First-principles data

r²SCAN gives MnCr3Ta2 (space group Cmmm) (remark: doubtful) an energy of mixing from Cr5Mn and Ta5Mn in the Cmmm structure of 52.12 meV/atom.